DFT results

Q: What does DFT (PBEsol) give for an intermetallic V₃Cu(100) slab [Cmmm] (film 9.2 angstroms in thickness)?
A: The surface energy is 2.72 J/m².

Q: What does sX-LDA give for a 2D sheet of ordered MoTe₀.₂₅Se₀.₅S₁.₂₅ (remark: doubtful)?
A: The electron affinity is 4.05 eV.

Q: What does v2-sregTM give for an In_Fe center in edgarite (Nb₃FeS₆) (1 in every 4 substituted) (remark: doubtful: the result may owe much to the strain of another method's geometry)?
A: The density of states within about 0.4 eV of the Fermi level is 0.310 states/eV per atom, the spin polarisation near the Fermi level is 20.32 %, the net spin moment of the cell is 2.634 μB and the largest spin moment on one atom is 1.022 μB.

Task: estimate the GAM result for a (10-11) slab of lanthanum gold aluminum germanide La₂AuAl₆Ge₄ [R-3m] (film 3.7 angstroms in thickness).
Answer: density of states within about 0.2 eV of the Fermi level 0.542 states/eV per atom

Task: estimate the MACE-MPA-0 (machine-learned potential) result for a neutral Ni vacancy (site 2 of 2) in CoNi4Si10 [C2/m] (45-atom cell, from the pure elements).
Answer: formation energy 2.27 eV

Task: estimate the r²SCAN+SOC result for a neutral V_Cu center (next to 3 Al, 6 Cu and 3 Pt) in intermetallic PtCu₃Al [R3m] (35 atoms per supercell, pure elements as reference) (remark: doubtful: it includes the strain energy of another functional's geometry).
Answer: formation energy 0.97 eV

Task: estimate the r²SCAN+D3(BJ) result for the (110) surface of Zr2PdAl [P4/mmm] (10.6 Å film).
Answer: surface energy 1.95 J/m²

Task: estimate the r²SCAN+rVV10 result for a neutral Oᵢ center in intermetallic RuCuZn₂ [C2/m] (36 atoms per supercell, pure elements as reference) (remark: doubtful: it includes the strain energy of another functional's geometry).
Answer: formation energy -0.61 eV

Q: What does DFT (PBEsol) give for Sc6As3PS2 [C2/m]?
A: The density of states within about 0.4 eV of the Fermi level is 0.298 states/eV per atom.

Q: What does LDA+U give for a (100) slab of potassium manganese fluoride KMnF₃ [P2₁/m] (film 8.8 angstroms in thickness) (remark: not the ground state)?
A: The ionization energy is 4.96 eV.

Task: estimate the rVV10 result for a neutral Sᵢ center in NbS₂F₂ [P-1] (30 atoms per supercell, pure elements as reference).
Answer: formation energy 1.64 eV

Q: What does mBEEF give for a Si_Be center in bromellite (BeO) (1 in every 24 substituted)?
A: The substitution energy is 7.70 eV.

Task: estimate the DFT (PBEsol) result for the yttrium scandium titanium oxide YScTi₂O₇ [C2].
Answer: static dielectric constant 15.7

Q: What does DFT (LDA) give for a neutral Si vacancy (next to 1 Ge, 3 Hf, 4 Si and 2 Ti) in Hf2Ti2GeSi7 [C2] (24-atom cell)?
A: The density of states within about 0.4 eV of the Fermi level is 0.480 states/eV per atom.

Q: What does DD-RSH-CAM give for a C_N center (next to 4 Al) in ordered Sc₀.₂₅Al₀.₇₅N [Amm2] (1 in every 32 substituted) (remark: doubtful)?
A: The theoretical widest gap near the Fermi level is 2.491 eV.

Q: What does DFT (PBEsol) give for a neutral V_Cs center in CsLaSTe [R3m] (28-atom supercell)?
A: The theoretical widest gap near the Fermi level is 1.674 eV and the theoretical gap between filled and empty levels is 0.000 eV.

Task: estimate the DFT (r2SCAN) result for intermetallic LaHfRh₂ [P4/mmm].
Answer: lattice constant a 3.279 Å and lattice constant c 7.370 Å

Q: What does DFT (r2SCAN) give for a (010) slab of lanthanum copper silicide La₂CuSi₂ [C2/m] (film 8.4 angstroms in thickness)?
A: The surface energy is 1.28 J/m².

Task: estimate the hybrid DFT (HSE06) result for Sr2MnTeO6 [I4/m] (remark: not the ground state).
Answer: largest spin moment on one atom 4.374 μB

Task: estimate the DFT (r2SCAN) result for a neutral V_Br center in SmBi₂O₄Br [P4/mmm] (32-atom supercell).
Answer: density of states within about 0.4 eV of the Fermi level 0.382 states/eV per atom, spin polarisation near the Fermi level 93.70 %, net spin moment of the cell 20.77 μB and largest spin moment on one atom 5.117 μB

Task: estimate the DFT (LDA) result for MgCdZnS3 [Imm2].
Answer: theoretical smallest direct gap 1.688 eV

Task: estimate the DFT (r2SCAN) result for an intermetallic AgSn(110) slab [I4/m] (film 15.0 angstroms in thickness).
Answer: mean distance to the nearest neighbour 2.884 Å, distance between the film's outermost nuclei 13.98 Å and shortest distance between two atoms 2.845 Å

Task: estimate the DFT (PBEsol) result for a Co_Zn center (next to 10 Zn) in intermetallic MgNiZn₁₁ [P-1] (1 in every 22 substituted) (remark: doubtful).
Answer: substitution energy -0.63 eV

Task: estimate the HSEsol result for an AmOCl(100) slab [P4/nmm] (film 5.9 angstroms in thickness).
Answer: ionization energy 5.19 eV

Task: estimate the DFT (r2SCAN) result for a Ti₂Mo₂CN(010) slab [Imm2] (film 8.4 angstroms in thickness).
Answer: mean distance to the nearest neighbour 2.035 Å, distance between the film's outermost nuclei 6.767 Å and shortest distance between two atoms 1.970 Å

Q: What does r²SCAN+rVV10 give for a neutral Sr vacancy (site 1 of 2) in BaSr3S4 [P4/mmm] (32-atom cell) (remark: doubtful: the moment doesn't fit the electron count, so bands are partly filled on this k-mesh)?
A: The net spin moment of the cell is 1.782 μB and the largest spin moment on one atom is 0.241 μB.

Q: What does hybrid DFT (HSE06) give for intermetallic Pb₇GaSn [P312] (remark: doubtful: it includes the strain energy of another functional's geometry)?
A: The formation energy is 0.05 eV per atom.

Q: What does DFT (r2SCAN) give for a neutral Sb-on-Ag antisite in V3Ag2SbS6 [P-62m] (36-atom cell)?
A: The density of states within about 0.4 eV of the Fermi level is 0.394 states/eV per atom.

Q: What does BEEF-vdW give for AgCu4AuSn2 [Amm2]?
A: The density of states within about 0.4 eV of the Fermi level is 0.263 states/eV per atom.

Task: estimate the DFT (PBEsol) result for ordered Sn₀.₇₅Si₀.₂₅O₂ [Immm].
Answer: volume 11.1 Å³ per atom

Task: estimate the hybrid DFT (HSE06) result for a slab cut parallel to the (10-10) plane of intermetallic Ag₅Al (thickness ≈ 9 Å, indexed as {11-20} in the underlying hexagonal cell, Au substituted for the outermost Ag).
Answer: theoretical band gap 0.00 eV

Task: estimate the WC result for Co2Al3Ga [Pn-3m].
Answer: density of states within about 0.4 eV of the Fermi level 0.605 states/eV per atom